Compound, Case, Theory, Remark, Electronic energy of the reactant complex relative to the separated reactants [kJ/mol], Electronic energy of the first transition state relative to the separated reactants (Si-O forms and H transfer) [kJ/mol], Electronic energy of the intermediate relative to the separated reactants (adduct) [kJ/mol], Electronic energy of the second transition state relative to the separated reactants (Si-N breaks and 2 H transfers) [kJ/mol], Electronic energy of the product complex relative to the separated reactants [kJ/mol]
the aqueous cleavage of the Si-N bond of SiF3-NHBH2 (a cluster model of SiBN) by OH⁻, "3 further explicit waters, etchant at 1 mol/L, associative path", ωB97M-V/SMD//B3LYP-D4, this method missed its lab check, -39.6, -30.3, -149.6, -43.0, -197.9